W2Mo2Ge3Si5 (space group Amm2, no. 38) by MACE-MPA-0 (machine-learned potential) → Hill-averaged shear modulus GH 164.9 GPa, E_Hill 397.6 GPa, Hill-averaged Poisson ratio 0.205, aggregate compressional wave velocity VP 7.056 km/s, isotropic aggregate VS 4.296 km/s, Debye characteristic temperature from elastic data 583.3 K
In2AlGaO6 (space group R3, no. 146) by MACE-MPA-0 (machine-learned potential) → Hill-averaged shear modulus GH 81.32 GPa, E_Hill 210.1 GPa, C11 320.3 GPa, C12 146.0 GPa, C13 91.98 GPa, C33 241.4 GPa
wurtzite cadmium selenide (space group P63mc, no. 186) by r2SCAN meta-GGA → Hill-averaged shear modulus GH 14.87 GPa, E_Hill 40.69 GPa, C11 72.34 GPa, C12 44.15 GPa, C13 37.26 GPa; vs experiment: shear modulus 15 GPa (polycrystal, 298 K), Young's modulus 42 GPa, C11 70.46 GPa (hexagonal, single crystal, 298 K), C12 45.2 GPa (hexagonal, point group 6mm, single crystal), C13 38.9 GPa (hexagonal, single crystal, 298 K)
gamma-InSe (space group R3m) by PBE+D3(BJ) → Hill-averaged shear modulus GH 14.96 GPa, E_Hill 37.91 GPa, ΔE relative to P63/mmc -1.94 meV/atom